Calculated properties

KScHf2O6 (#38) | GGA-PBEsol (remark: doubtful: it includes the strain energy of another functional's geometry) | ΔEf: -3.35 eV atom⁻¹
Sc2BN3 (#186) | DFT-LDA | electron effective mass m*: 0.39 mₑ